DFT results

Cu at the bcc Mo Σ17 (530)[001] symmetric tilt grain boundary, areal solute density 1/0.87 nm⁻²; RPBE (remark: only its sign in r2SCAN was checked against measurements); Rice-Wang strengthening energy per solute atom (positive = strengthening, negative = embrittling), solute in its most stable site on either fracture surface -0.85 eV
(100) facet of CoSi, Co/Si-terminated, with adsorbed CHC, 1.17 nm² surface supercell; rev-vdW-DF2 (remark: the surface itself rearranges); work function of the adsorbate-covered surface at 9.4 per nm² 3.83 eV; mean Bader charge per adsorbate at 9.4 per nm² -1.13 e; work function of the adsorbate-covered surface at 10.2 per nm² 4.00 eV; mean Bader charge per adsorbate at 10.2 per nm² -1.03 e
amorphous Al2O3 with 7.2 OH per nm², bis(ethylcyclopentadienyl)ruthenium adsorbed on a full inhibitor layer of ethanol (bound by EtOH + OH* → C2H5O* + H2O; 5.4 per nm²), less one molecule per cell,, 1.11 nm² cell, gas at 10 Pa; transition-state theory on r2SCAN+rVV10 (remark: not checked against measurements; one patch of a glass that a learned potential made; the slab has a lower form; with estimated vibrations); log10(equilibrium coverage) of the molecularly adsorbed species at 250 °C, as a fraction of sites and with reactions neglected -6.9
the reaction CH3NCH* → CH2NCH* + H* on Si-terminated CoSi2(111); RPBE//rev-vdW-DF2; activation energy from the adsorbed reactant 1.53 eV
*CHCHC → *CCHC + *H on Rh(111) predosed with iodine to 4.0 atoms nm⁻², 1.01 nm² surface supercell; harmonic transition-state theory on RPBE//rev-vdW-DF2; lg(k_fwd/s⁻¹) at 200 °C 5.0; lg(k_fwd/s⁻¹) at 300 °C 6.5; lg(k_fwd/s⁻¹) at 400 °C 7.5; log10 kb (s⁻¹ per site, unit coverages) at 300 °C 8.8
m-ZrO2, Vac(O)-Si(Zr) associate, charge +2, on the O site with 4 Zr at 2.15 to 2.27 Å and the O site with 3 Zr at 2.05 to 2.16 Å, atom: O with 1 Si at 1.70 Å and 2 Zr at 2.17 to 2.69 Å, part of the defect; r2SCAN ΔSCF (remark: such values missed their lab check); O 1s BE shift referenced to the mean over O sites in the pristine host 1.19 eV; O 1s initial-state CLS vs. site-averaged O in the defect-free host 0.93 eV; screening contribution to the O 1s binding-energy shift vs. the oxygen site average in the pristine crystal 0.26 eV
diffusion of the Sc vacancy along the metastable form of the coincidence interface of Al3Sc(111) with N-terminated wurtzite AlN(000-1), 4:13 lattice match, 13.9° rotation, strains of 3.2% and 3.2% in AlN; DFT-r2SCAN (remark: this method missed its lab check; an idealized interface; the clean interface may be only metastable); energy of the defect at the boundary minus that of the same defect in bulk Al3Sc -1.25 eV
two-atom system of uncharged K and Fe in free space, lowest of the calculated electronic states; scalar-relativistic r2SCAN; E(HOMO) at a distance of 0.2 Å -4.14 eV; E(HOMO) at a distance of 0.25 Å -4.08 eV; E(HOMO) at a distance of 0.3 Å -2.87 eV; E(HOMO) at a distance of 0.35 Å -2.68 eV; E(HOMO) at a distance of 0.4 Å -2.47 eV; E(HOMO) at a distance of 0.45 Å -2.28 eV
α-cristobalite SiO2(101) with 4.9 F per nm², etch step (*O)3SiF + CF2(g) → (*O)2SiF-CF2-*O (CF2 inserting into the Si-O back bond), 1.63 nm² cell; HSE06-D3(BJ)//r2SCAN+rVV10 with a CCSD(T) cluster correction (remark: not checked against measurements); ΔE_ads prior to reaction (< 0 when bound) -0.18 eV; ΔE_rxn from isolated reactants to product -0.34 eV
reaction Cu(acac)* + H* → Cu* + Hacac* on Cu(111), Hacac: acetylacetone (enol), acac: acetylacetonate; harmonic transition-state theory on r2SCAN+rVV10//rev-vdW-DF2 (remark: the same calculation in rev-vdW-DF2 missed its lab check on barriers; the saddle is only one stage's, and another may be higher; DFT didn't follow the whole path); log10 of the site-normalized forward rate constant in s⁻¹ at unit coverages, 200 °C -0.9; log10 of the site-normalized forward rate constant in s⁻¹ at unit coverages, 300 °C 1.6; log10 of the site-normalized forward rate constant in s⁻¹ at unit coverages, 400 °C 3.4; log10 kb (s⁻¹ per site, unit coverages) at 300 °C 8.4
a-Si3N4 with 4.3 NH2/nm² and 4.3 NH/nm², reaction N-H* + Hf(NMe2)4 → N-Hf(NMe2)3* + HNMe2 (Hf(NMe2)4 = tetrakis(dimethylamido)hafnium) at a full inhibitor layer of hexafluoroacetylacetone (enol) (bound by Hhfac + NH2* → C5HO2F6* + NH3; 1.7 per nm²), less one molecule per cell,, 1.16 nm² surface unit cell; r2SCAN+rVV10 (remark: not checked against measurements; its edge-sharing tetrahedra may be unusually reactive; one patch of a glass that a learned potential made; the slab has a lower form); ΔE‡ relative to the separated reactants -0.51 eV; ΔE‡ (from the adsorbed state) 0.53 eV; inhibitor-induced shift in transition-state energy (inhibited minus uninhibited surface, each at its best site) 0.40 eV; reaction energy to the adsorbed products, relative to the separated reactants -1.36 eV; reaction energy between isolated reactants and isolated products -0.69 eV
WSi2 in I4/mmm, vacancy-assisted molybdenum migration, W sublattice, paired with V_W, rich limits at the elemental references or the onset of spontaneous vacancy formation, other compounds not considered; RPBE on r2SCAN geometries (remark: the same calculation in r2SCAN missed its lab check; may not be converged with the cell's size; a structure wasn't relaxed in its final electronic state; an upper bound; diffusion in real samples may be far faster); Q with thermal equilibrium vacancies (W-rich limit) 9.42 eV; Q with thermal equilibrium vacancies (Si-rich limit) 8.51 eV
oxygen-deficient Al-doped rutile TiO2 (2 Ti-site Al and 1 O vacancy in 16 f.u.), lowest-energy config. found, (101) film strained to match RuO2, s.g. P1, ideal rutile axes, monodomain, 0 K, const. strain; DFT-PBEsol (remark: the same calculation in r2SCAN+rVV10 missed its lab check; the rutile cell can't hold a distortion that may lower it; a very soft mode makes the permittivity uncertain normal to the film; functionals disagree over twofold along one direction; for one orientation of the dopants; the cell is polar, so this may be a frozen ferroelectric's response; undoped rutile TiO2 comes out much too soft); Tr(ε_static)/3 323; static dielectric constant perpendicular to the film 630; static relative permittivity along the a axis 107; total (electronic + ionic) dielectric constant along b 86.8; zero-frequency relative permittivity for E ∥ c 770
model native oxide of Cu: Cu2O(100), bridging OH coverage 5.6 per nm², reaction [C5H7O2]* + Ru(EtCp)2 → EtCp* + [C5H7O2]Ru(EtCp)* (Ru(EtCp)2 = bis(ethylcyclopentadienyl)ruthenium) at a full inhibitor layer of acetylacetone (enol) (bound by Hacac + OH* → C5H7O2* + H2O; 2.8 per nm²), at a gas pressure of 10 Pa, in a 1.43 nm² simulation cell; transition-state theory on r2SCAN+rVV10 (remark: not checked against measurements; from a constrained structure, not a true saddle; the constraint may raise the top; with estimated vibrations); log10 of the pre-exponential factor for the reaction from the adsorbed state in s⁻¹ at 250 °C 14.0; log10 of the first-order rate constant for reaction of the adsorbed species, in s⁻¹, at 250 °C -17.6
gas-phase dissociation PH2(OtBu)⁺ → PH(OtBu)⁺ + H; ωB97M-V//ωB97X-D3(BJ) (remark: not checked against measurements); E_diss at 0 K 2.12 eV
monoclinic HfO2, Ru(Hf) center, charge -3, spin 1/2, about C1 symmetry, nucleus: O with 3 Hf at 2.04 to 2.13 Å, 3.14 Å from the atom with the most spin; DD-PBE0 on HSE06 geometries (remark: this charge is never the stable one; the sign means little, as η is near 1); ¹⁷O quadrupole coupling constant 0.71 MHz
Cu3Au in Pm-3m, coherent twin boundary on (111), under 2% tensile biaxial strain in the plane; PBEsol on r2SCAN geometries (remark: not checked against measurements); planar fault energy 45.1 mJ/m²
a-InGaZnO4, hydroxyl's O at interstitial H (charge -1; with two electrons trapped on metals); HSE06 ΔSCF on r2SCAN geometries (remark: a learned potential made the glass; without the cell's charged background, about 0.2 eV higher per unit of positive charge; some sites may ionize in a larger cell; some sites aren't minima in HSE06; most sites include a lasting rearrangement of the glass; most sites are probably less stable than at charge +1); O 1s core-level binding energy shift relative to the O average in the defect-free film, averaged over the 3 sites bonded to 1 Ga and 2 Zn 1.27 eV; O 1s core-level binding energy shift relative to the O average in the defect-free film, averaged over the 5 sites bonded to 2 In and 1 Zn 0.82 eV; O 1s core-level binding energy shift relative to the O average in the defect-free film, averaged over the 11 sites bonded to 1 In and 1 Ga 1.21 eV; mean shift in O 1s core-electron binding energy (ΔCEBE) across the 5 sites whose first coordination shell is 1 In, 1 Ga and 1 Zn, measured from the O average in the defect-free film 1.13 eV; O 1s core-level binding energy shift relative to the O average in the defect-free film, averaged over the 3 sites bonded to 1 In and 1 Zn 0.54 eV; O 1s core-level binding energy shift relative to the O average in the defect-free film, averaged over the 14 sites bonded to 1 In and 2 Zn 1.13 eV
wz-Al0.75Sc0.25N:Ca,Hf with 4.17% Ca and 4.17% Hf as percentages of all cation sites, unstressed single-domain crystal, disorder represented by a single Al32Sc12Hf2Ca2N48 quasirandom cell; DFT-PBEsol (remark: not checked against measurements); elastic constant C11 283 GPa; elastic constant C12 145 GPa; elastic constant C13 128 GPa; elastic constant C33 203 GPa; elastic constant C44 91 GPa
otherwise hydrogen-terminated Si(001) 2x1 surface, reaction SiH2Cl2(g) → SiH2Cl* + Cl* (dissociative adsorption) at the two atoms of one dimer (bare Ge and bare Ge), surface cell area 2.36 nm²; ωB97M-V//r2SCAN+rVV10 (remark: not checked against measurements); adsorption energy of the reactant before it reacts (negative values mean binding) -0.53 eV; energy of reaction, from isolated reactants to product -1.79 eV
Si(100)-(2×1) with H-Si-Si-H surface dimers (one H per dimer atom), MoO2Br2 adsorbed, at a gas pressure of 10 Pa, in a 1.18 nm² simulation cell; transition-state theory on rev-vdW-DF2//r2SCAN+rVV10 (remark: not checked against measurements); log10(equilibrium coverage) of the molecularly adsorbed species at 250 °C, as a fraction of sites and with reactions neglected -9.9
the reaction RuO3* → RuO2* + O* on Ru(0001) precovered with 15.7 Si per nm², 1.02 nm² cell; r2SCAN+rVV10//rev-vdW-DF2 (remark: the same calculation in rev-vdW-DF2 missed its lab check on clean surfaces' barriers; the barrier may be far too high, as the path may not begin at the reactant's lowest pose; the layer is metastable; only an estimate, as no saddle converged); reverse activation energy relative to the separately adsorbed products 1.59 eV; ETS relative to the gas-phase reactant -6.81 eV; ΔEa,app (covered − clean), with gas-phase reference states -1.58 eV
4H-SiC, N(i) center, lowest-energy configuration for each charge state; DFT-r2SCAN (remark: not checked against measurements); relaxation volume at charge -1, Fermi level at the top of the valence band 10.8 Å³; trace of the relaxation volume tensor for q = -1, EF at the CBM 10.4 Å³; linear strain dependence of the formation energy under in-plane biaxial tension on (001), defect charge -1, Fermi level pinned at the valence band edge -365 meV/%; strain sensitivity of the defect formation energy under [100] uniaxial tensile stress, signed minimum over orientations (q = -1, Fermi level at VBM) -223 meV/%; max. dE_f/dε over orientations (uniaxial stress ∥ [100], tensile ε > 0, q = -1, EF = E_VBM) 9 meV/%
MgO, Se(O) center, electrically neutral, 1x10^20 defects/cc; PBEsol (partly with r2SCAN force constants) + T-matrix and Boltzmann transport (remark: the same calculation in r2SCAN missed its lab check); mean phonon scattering rate at 2 THz due solely to defect-induced IFC changes 0.26 ns⁻¹; mean phonon scattering rate at 3 THz due solely to defect-induced IFC changes 1.8 ns⁻¹; mean phonon scattering rate at 4 THz due solely to defect-induced IFC changes 8.7 ns⁻¹; mean phonon scattering rate at 6 THz due solely to defect-induced IFC changes 210 ns⁻¹; mean phonon scattering rate at 8 THz due solely to defect-induced IFC changes 180 ns⁻¹; mean phonon scattering rate at 12 THz due solely to defect-induced IFC changes 240 ns⁻¹